GaP, gallium-site silicon complexed with gallium-site silicon, charge +1, C2v symmetry, local vibrational mode: the highest of 6, shared by the defect's Si and Si by r2SCAN (remark: a nearby empty level may soften the modes too much) -> harmonic frequency ω 450 cm-1, harmonic wavenumber for a supercell of 64 lattice sites with single-k-point sampling 438 cm-1, harmonic LVM frequency (²⁸Si → ³⁰Si at both defect Si atoms) 443 cm-1
V$_{2}$N (P$\bar{3}$1m), silver impurity atoms dissolved, rich limits set by the pure elements or spontaneous vacancies, ignoring other compounds by RPBE on r2SCAN geometries (remark: the same calculation in r2SCAN missed its lab check) -> activation energy for V-vacancy-mediated diffusion at equilibrium under V-rich conditions, referenced to the most stable site 4.73 eV, activation energy for V-vacancy-mediated diffusion at equilibrium under N-rich conditions, referenced to the most stable site 3.46 eV
HfSiO4 (I41/amd), Ti on Hf's site next to a vacancy of O, charge +1, spin 1/2, about Cs symmetry, nucleus: O with 1 Si at 1.62 Å, 1 Ti at 2.02 Å and 1 Hf at 2.20 Å, 2.02 Å from the atom with the most spin by DD-PBE0 on HSE06 geometries -> isotropic hyperfine interaction with the oxygen-17 nucleus 5.93 MHz, A$_{dip}$(¹⁷O) (A∥ = A$_{iso}$ + 2A_dip) -1.55 MHz, net spin within the atom's Voronoi cell 0.015 electrons
the reaction SiHCl3* → SiHCl2* + Cl* on Si-terminated Mo3Si(110) precovered with 3.0 CO per nm², 1.35 nm² cell by rev-vdW-DF2 (remark: not checked against measurements) -> ΔE of reaction with adsorbates at infinite separation -0.93 eV